DFT results

HSE06 run on RbNd2CuS4 [Cmcm] (remark: 4f levels left out) finished: computed band gap = 1.81 eV
HSE06 run on RhAsO [P213] finished: computed band gap = 2.36 eV
r²SCAN+rVV10 run on ordered Ba0.25Sr0.75HI [Pmm2] finished: computed band gap = 3.39 eV
r2SCAN run on Ca4Pt3 [P4/mmm] finished: computed band gap = 0.00 eV
HSE06 run on MoAs2Te2 [P3m1] finished: computed band gap = 1.02 eV
r2SCAN run on SrSn3 [R-3m] finished: computed band gap = 0.00 eV
r²SCAN+rVV10 run on Hg4BClF3 [P1] finished: computed band gap = 0.00 eV
DD-r²SCANH with spin-orbit coupling run on β-lead difluoride finished: computed band gap = 6.87 eV; vs measured: band gap = 5.0 eV (CaF2 type, approximate)